Computed values

Q: What does DFT (r2SCAN) give for PaFe4B [P6/mmm]?
A: The mean atomic volume is 13 Å³ per atom.

Task: estimate the DFT (r2SCAN) result for Ba2AgO(PO4) [Pbcm].
Answer: bulk elastic modulus 54 GPa

Q: What does hybrid DFT (HSE06) give for KCuS [Pnma]?
A: The calculated band gap Eg is 2.9 eV.

Q: What does r2SCAN+rVV10 give for Ag2In2Se3S [C2]?
A: The magnetization M is 0.0 Bohr magnetons per atom.

Q: What does DFT (r2SCAN) give for the (001) Bi4Au2O9 surface [P-421c]?
A: The surface energy γ is 0.4 J/m².

Q: What does r2SCAN+rVV10 give for the (010) surface of CsThCuPo3 [Cmcm]?
A: The surface energy γ is 0.3 J/m².

As measured, GeO2 (hexagonal, P3121) has a formation enthalpy of -552.3 kJ/mol (298 K).
Q: What does r2SCAN+rVV10 give for GeO2 [P-3m1]?
A: The ΔEf is -1.7 eV per atom.

Task: estimate the r2SCAN+rVV10 result for Y3AlBr3 [Pm-3m].
Answer: magnetization M 0.0 Bohr magnetons per atom

Q: What does DFT (r2SCAN) give for Cs8Zn11GeS16 [P1]?
A: The calculated band gap Eg is 2.3 eV.

Q: What does DFT (r2SCAN) give for the (110) BeSb2O6 surface [P42/mnm]?
A: The surface energy γ is 1.1 J/m².

Q: What does r2SCAN+rVV10 give for Mg2In2SeS4 [P-3m1]?
A: The density is 3.91 g/cm3, the decomposition energy ΔEd (compound minus competing phases) is 55 meV/atom and the cohesive energy per atom is 3.78 eV per atom.

Q: What does r2SCAN+rVV10 give for KCu2GeSe4 [I-42m] (remark: the magnetic order is undecided)?
A: The maximum local magnetic moment is 0.08 μ_B, the saturation magnetization is 0.02 T, the magnitude of the spin polarization at the Fermi level is 5 % and the energy by which FM order is favored over the best competing order is 1 meV per magnetic atom.

Q: What does r2SCAN+rVV10 give for Pb2AcIClF5 [C2]?
A: The calculated Eg (direct) is 3.66 eV.

Task: estimate the r2SCAN+rVV10 result for Cs2Rb2PdTe2Cl2 [Cmmm].
Answer: ΔEf -1.5 eV per atom

Task: estimate the DFT (r2SCAN) result for GaSi2C4P [I-42m].
Answer: density 4.06 g/cm3, decomposition energy ΔEd (compound minus competing phases) 170 meV/atom and cohesive energy per atom 5.86 eV per atom

Q: What does DFT (PBEsol) give for Zn8Ta7O24(NSO3) [Pm]?
A: The ΔEf is -2.1 eV per atom.